crystal, space group, system, theory, remark, result
SiH3N(CH3)2 adsorbed on Co/Si-terminated CoSi2(110), -, -, RPBE//rev-vdW-DF2, "the same calculation in rev-vdW-DF2 missed its lab check; an adsorbed state has a lower form, perhaps behind a barrier", "adsorption energy E_ads (negative = bound) 0.11 eV; E_f (vs. CH4(g), NH3(g), SiH4(g), H2(g)) 2.24 eV"
amorphous oxide of In and Zn in the atomic ratio 1:1, -, "O atom (of a hydroxyl; neighbours Zn at 2.13 Å (which has 4 O), In at 2.24 Å (6 O), In at 2.40 Å (5 O); H at 0.990 Å; 0.99 Å from the defect) at interstitial H (charge +1; as a hydroxyl; nearest metals Zn at 2.2 Å, In at 2.6 Å, In at 2.7 Å, In at 2.7 Å and In at 2.9 Å), spectrum broadened by 1 eV, photon energies calibrated using the experimental ZnO peak", LAK with a full core hole on r²SCAN geometries, such values missed their lab check; a learned potential made the glass, oxygen K-edge XAS onset (0.25 Mb cross-section threshold) 533.17 eV; absorption-weighted mean photon energy ⟨E⟩ at the O K edge from 528 to 548 eV 539.15 eV; energy position of peak 1 of 2 in the O K-edge X-ray absorption near-edge structure 535.1 eV; energy of the 2nd of 2 peaks in the O K-edge XANES 539.4 eV
L12 Al3Sc(111) / 4 atomic planes of Mo2N (fcc metal with ordered N in half of its octahedral holes)(001) / L12 Al3Sc(111) junction, -, "listed from the bottom up, matched at 3:5:3 surface cells, strained by up to 2.6%, close-packed rows parallel, the two leads twinned", PBEsol + Landauer transport, the same calculation in r2SCAN missed its lab check on sharp joins of pure metals; an idealized interface, specific resistance 4.64 fΩ m²; average electron reflection coefficient 71.7 %; ballistic Landauer conductance per unit area 0.1544 ×10¹⁵ S/m²
monoclinic P21/c HfO2 with 6.25% cation-site Mg doping and 3.12% of O sites vacant for charge compensation, -, "Hf30Mg2O62 SQS supercell, one configuration, matched to the polar phase's (111) plane at -2% biaxial strain, own lowest-energy orientation", LDA, not checked against measurements; the monoclinic phase is strongly distorted, "one third of the trace of the static dielectric tensor at fixed strain 22.3; εzz(0) at fixed strain, z along the film normal, long axis ≈55° and twofold axis ≈55° from z, z within its acute angle 21.7; ε∞ (mean) 4.88; ε_min^S (static, smallest principal value) 17.0; intermediate principal value of the clamped static dielectric tensor 20.3; ε_max^S (static, largest principal value) 29.6"
amorphous InGaZnO4 of low density (4.75 g/cm³), -, "O atom (neighbours Ga at 1.82 Å (which has 4 O), Zn at 1.88 Å (3 O), In at 2.54 Å (4 O); 3.37 Å from the defect) at an O vacancy (charge 0; the missing O was bonded to 2 In and 1 Ga; nearest metals In at 1.5 Å, Ga at 1.9 Å, Zn at 3.0 Å, In at 3.1 Å and Ga at 3.4 Å), 1 eV broadening, energy scale calibrated to ZnO's measured peak", r²SCAN with half a core hole, such values missed their lab check; a learned potential made the glass; includes a lasting rearrangement of the glass, oxygen K-edge XAS onset (0.25 Mb cross-section threshold) 531.25 eV; absorption-weighted mean photon energy ⟨E⟩ at the O K edge from 528 to 548 eV 538.64 eV; energy position of peak 1 of 3 in the O K-edge X-ray absorption near-edge structure 534.2 eV; energy of the 2nd of 3 peaks in the O K-edge XANES 539.0 eV; O K-edge XAS peak energy E_peak (3rd of 3) 541.8 eV
a-InGaZnO (In:Ga:Zn = 3:1:1), -, "O atom (bonded to 2 In and 1 Ga; 2.77 Å from the defect) at an O vacancy holding one H (charge +1; as H on metal; the missing O was bonded to 3 In and 1 Zn; nearest metals In at 2.1 Å, In at 2.2 Å, Zn at 2.2 Å, In at 2.4 Å and Ga at 2.9 Å)", HSE06 on r²SCAN geometries, such values missed their lab check; a learned potential made the glass, ¹⁷O quadrupolar coupling constant C_Q 5.78 MHz
TiC (titanium carbide), "Fm-3m, no. 225", "Fe_Ti center, chemical-potential range limited by precipitation of the pure elements or by vacancies forming spontaneously, without other compounds as competing phases", PBEsol on r²SCAN geometries, not checked against measurements, "defect formation energy of dissolved Fe, Ti-rich chemical potentials, bulk Fe reference 2.32 eV; defect formation energy of dissolved Fe, C-rich chemical potentials, bulk Fe reference 1.65 eV"
amorphous oxide of Ga and Zn in the atomic ratio 1:5, -, "O atom (neighbours Ga at 1.87 Å (which has 4 O), Ga at 1.90 Å (4 O), Ga at 1.92 Å (4 O)), defect-free, melt-quenched sample 7, broadened by 1 eV, energy scale aligned to the experimental peak of ZnO", r²SCAN with a full core hole, such values missed their lab check; a learned potential made the glass, oxygen K-edge XAS onset (0.25 Mb cross-section threshold) 532.63 eV; absorption-weighted mean photon energy ⟨E⟩ at the O K edge from 528 to 548 eV 538.80 eV; energy position of peak 1 of 3 in the O K-edge X-ray absorption near-edge structure 534.4 eV; energy of the 2nd of 3 peaks in the O K-edge XANES 540.1 eV; O K-edge XAS peak energy E_peak (3rd of 3) 544.0 eV
"Ru(0001) + 1/4 ML O (hcp hollows, 2×2)", -, "band of the umbrella of CH3 bonded to Si (3 modes per cell) at the reacting site after the step SiMe3(NMe2) → SiMe3* + NMe2*, 1.0 nm² supercell", r²SCAN+rVV10, not checked against measurements; the product may have lower forms, IIR per cell (E ⊥ surface) 5.0 km/mol
4-atom Mn cluster adsorbed on Si(111) whose top Si atoms each carry one CH3, -, "most stable cluster geometry obtained, surface reaction not included", r²SCAN+rVV10, this method missed its lab check; includes a change of depth between the clusters; rests on an intact structure that is metastable against reacting with the surface, "E_frag (2 + 2 atoms, fragments adsorbed) 0.08 eV"
Ge-O bond-breaking step in wet etching of GeO (modeled by the Ge(OH)-OGeOH cluster) by liquid water, -, "pure water, 3 explicit water molecules added, via the associative pathway", LC-ωPBE-D3(BJ)/SMD//B3LYP-D4, this method missed its lab check, "G(reactant complex) − G(separated reactants) at 25 °C 21.8 kJ/mol; Gibbs free energy of the first intermediate (adduct) relative to the separated reactants at 25 °C -11.2 kJ/mol; ΔG‡ of TS2 (3 H transfers) measured from the separated reactants at 25 °C 18.8 kJ/mol; G_rel of intermediate 2 (adduct, 25 °C, reference: reactants at infinite separation) -9.0 kJ/mol; Gibbs energy of the third transition state relative to the separated reactants (Ge-O forms and Ge-O breaks, 25 °C) 9.6 kJ/mol; G_rel of the product complex (25 °C, reference: infinitely separated reactants) -3.1 kJ/mol"
cubic strontium titanate, "Pm-3m, no. 221", K_i center, DD-RSH-CAM, -, "shortest K–O bond length, q = +1 2.28 Å; shortest K–O bond length, q = 0 2.27 Å"
a single Sn adatom at an A step (with a square microfacet) of Os(0001), -, -, PBEsol, the same calculation in r2SCAN+rVV10 missed its lab check on barriers, "Ed on the upper terrace (hop mechanism) 0.116 eV; hopping activation energy along the base of the step 0.605 eV; activation energy for hopping down over the step edge, starting at the upper edge 0.082 eV; EES (hopping), descent saddle relative to terrace saddle 0.104 eV"
"a-Si2N2O whose surface holds 1.7 NH2, 3.4 OH and 3.4 NH per nm²", -, "surface Si atom (bonded to O and 3 N, and to O of the adsorbate; 1.9 Å below the adsorbate-free surface's top heavy atom) beside intact adsorbed acetone, adsorbate coverage of 0.85 per nm²", r²SCAN+rVV10, "one small patch, and a learned potential made the glass; the surface is metastable, as it has a lower form", length of the Si–O bond 1.66 Å; d_min(Si–N) 1.81 Å; largest bond length d(Si–N) 2.09 Å; interatomic distance of the Si-O bond (substrate to adsorbate) 1.70 Å
wurtzite Al0.67Sc0.33N with 8.33% Ti on the cation sublattice and 8.33% C on the anion sublattice, -, "unstressed, one Al28Sc16Ti4C4N44 SQS, uniform polarity inversion across the flat-layer hexagonal state", r²SCAN+rVV10, this method missed its lab check; real films switch at far lower fields, "Ec (intrinsic, max. path slope, forward) 9.7 MV/cm; backward-switching intrinsic Ec, from the steepest gradient of the energy–polarization path 6.9 MV/cm"
"fluorine-doped anatase TiO2 (I41/amd), 3.12% O-site substitution, 1.8×10²¹ cm⁻³", -, "neutral dopants in a periodic supercell, undoped r2SCAN lattice parameters, without SOC", HSE06 on r²SCAN geometries, this method missed its lab check, "conductivity effective mass along c (pristine host, rigid-band model, same electron density) 10.8 m₀; conductivity effective mass perpendicular to c (pristine host, rigid-band model, same electron density) 0.698 m₀"